First-principles data

When an extra Al atom in amorphous CaMgSi2O6 (mean over cells' lowest sites) is calculated with DD-PBE0 on r2SCAN geometries (remark: not checked against measurements; a learned potential made the glass), the transition level above valence band (+3/+1) is 5.13 eV. When an Ru atom inserted into amorphous Zn₂SiO₄ (mean over the most stable site of each cell) is calculated with DD-PBE0 on r2SCAN geometries (remark: not checked against measurements; a learned potential made the glass), the transition level above valence band (+4/+3) is 1.83 eV, the transition level above valence band (+3/+2) is 3.02 eV, the transition level above valence band (+2/+1) is 3.31 eV and the transition level above valence band (+1/0) is 4.08 eV. We ran DD-RSH-CAM on Ag on Al's site in alpha-Al2O3 (space group R-3c) (remark: less sure for a partly filled d or f shell; the host's gap may be too wide) and found that its transition level above valence band (+2/+1) is 1.61 eV, its transition level below conduction band (+2/+1) is 8.37 eV, its transition level above valence band (+1/0) is 2.03 eV, its transition level below conduction band (+1/0) is 7.95 eV, its transition level above valence band (0/-1) is 3.83 eV and its transition level below conduction band (0/-1) is 6.15 eV. When the Zn_Ga defect in InGaZnO₄ (space group P2/m, no. 10) (cation-ordered cell, M = 2 μB at charge +1, M = 1 μB at charge 0, metastable structure in charge state +1) is calculated with HSE06 hybrid DFT, the transition level above valence band (+1/0) is 0.03 eV and the transition level below conduction band (+1/0) is 2.99 eV. We ran HSE06 hybrid DFT on the Ge_N defect in beta-Si₃N₄ (space group P6₃/m, no. 176) (on N bonded to 3 Si at 1.74 Å on average, magnetization 1 μB per cell at charge -2 and 0 μB per cell at charge -3) (remark: it has rearranged away from the named sites; one charge is never the lowest (negative U)) and found that its transition level above valence band (-2/-3) is 5.09 eV and its transition level below conduction band (-2/-3) is 0.68 eV. We ran r2SCAN meta-GGA on interstitial O in amorphous Ga2O3 (at a site where it rests at charge 0 as a peroxide ion, with O bonded to Ga at 1.88 Å, Ga at 2.15 Å, and O bonded to Ga at 1.98 Å, Ga at 2.08 Å) (remark: a learned potential made the glass; not checked against measurements, and a related check on crystals missed; one site in one model) and found that its transition level above valence band (0/-2) is 0.80 eV. We ran HSE06 hybrid DFT on C substitutional at the Se site of freestanding single-layer GaSe (remark: a charge is only barely stable; such values missed their lab check) and found that its transition level above valence band (+1/0) is 0.03 eV, its transition level below conduction band (+1/0) is 2.82 eV and its transition level relative to the vacuum level (+1/0) is -6.28 eV. We ran DD-r2SCAN on interstitial H in monoclinic HfO2 (space group P21/c) (net spin 1 μB at charge 0 and 0 μB at charge -1) (remark: one charge is never the lowest (negative U)) and found that its transition level above valence band (0/-1) is 3.20 eV and its transition level below conduction band (0/-1) is 3.38 eV. We ran HSE06 hybrid DFT on F on Si's site in diamond cubic Si (space group Fd-3m) and found that its transition level above valence band (+1/0) is 0.46 eV, its transition level below conduction band (+1/0) is 0.68 eV, its transition level above valence band (0/-1) is 0.92 eV and its transition level below conduction band (0/-1) is 0.22 eV. When the W_Ga defect in GaAl₇N₈ (space group Cm, no. 8) (chemically ordered alloy) is calculated with DD-RSH-CAM (remark: spin-orbit coupling matters here, and is left out; less sure for a partly filled d or f shell), the transition level above valence band (+3/+2) is 2.06 eV, the transition level below conduction band (+3/+2) is 3.92 eV, the transition level above valence band (+2/+1) is 2.63 eV, the transition level below conduction band (+2/+1) is 3.36 eV, the transition level above valence band (+1/0) is 4.55 eV and the transition level below conduction band (+1/0) is 1.44 eV. When the Ag_Al defect in AlN is calculated with DD-RSH-CAM (remark: less sure for a partly filled d or f shell), the transition level above valence band (+4/+1) is 0.34 eV, the transition level below conduction band (+4/+1) is 6.06 eV, the transition level above valence band (+1/0) is 1.68 eV, the transition level below conduction band (+1/0) is 4.72 eV, the transition level above valence band (0/-1) is 2.25 eV and the transition level below conduction band (0/-1) is 4.15 eV. We ran HSE06 + a hydrogenic model with r2SCAN's band mass on the Si_In defect in InAs (remark: spin-orbit coupling matters here, and is left out; this method missed its lab check) and found that its transition level above valence band (+1/0) is 0.43 eV and its transition level below conduction band (+1/0) is 0.00 eV. When the Rh_Zr defect in baddeleyite (ZrO₂) (spin magnetic moments of 2 and 1 μB in charge states +1 and 0, respectively) is calculated with HISS (remark: this method missed its lab check), the transition level above valence band (+1/0) is 1.22 eV and the transition level below conduction band (+1/0) is 4.92 eV. We ran DD-RSH-CAM + a hydrogenic model with r2SCAN's band mass on the Liᵢ defect in 4H-SiC (remark: a lower state may be missing; this method missed its lab check) and found that its transition level above valence band (+1/0) is 3.29 eV and its transition level below conduction band (+1/0) is 0.05 eV. We ran r2SCAN+rVV10 + spin-orbit coupling on Ni adatom on freestanding monolayer 1T-HfS₂ (remark: such values missed their lab check) and found that its transition level above valence band (+2/+1) is -0.28 eV, its transition level below conduction band (+2/+1) is 1.84 eV, its transition level relative to the vacuum level (+2/+1) is -6.92 eV, its transition level above valence band (+1/0) is 0.39 eV, its transition level below conduction band (+1/0) is 1.18 eV and its transition level relative to the vacuum level (+1/0) is -6.25 eV. When Re on Si's site in Si2ON2 (space group Cmc21) is calculated with G0W0 from r2SCAN + r2SCAN relaxation energies (remark: spin-orbit coupling matters here, and is left out; less sure for a partly filled d or f shell; an unsure finite-size correction; the host's gap may be too narrow; not converged with the cell's size; not checked against measurements), the transition level above valence band (-2/-3) is 6.19 eV.